Computed values

| Crystal | Symmetry | Functional | Energy separation between the two highest valence bands [eV] |
|---|---|---|---|
| C₅H₉N₅S | P2₁/c, no. 14 | r²SCAN+rVV10 | 0.00 |